Computed values

DFT (r2SCAN) gives a Ge vacancy near the interface of SiO2 on Si0.5Ge0.5(001) strained to Si (2.1 Å into the Si0.5Ge0.5 from interface 1, at a site bonded to 2 Ge + 2 Si) (remark: one site in one model; the defect moves or rebonds away from this site; the carrier is trapped on other atoms nearby; its rebonding leaves an atom further out short of a bond; the same calculation in HSE06 missed its lab check) a thermodynamic charge transition level ε(-1/-2) referenced to the Si$_{0.5}$Ge$_{0.5}$ valence band maximum of 0.33 eV. hybrid DFT (HSE06) gives a Ge vacancy with added H near the interface of pseudomorphic Si0.5Ge0.5 on Si(001) (3.5 Å into the Si0.5Ge0.5 from interface 1) (remark: one site in one model; this method missed its lab check) a thermodynamic charge transition level ε(0/-1) referenced to the Si$_{0.5}$Ge$_{0.5}$ valence band maximum of 0.32 eV and a thermodynamic charge transition level ε(-1/-2) referenced to the Si$_{0.5}$Ge$_{0.5}$ valence band maximum of 0.67 eV.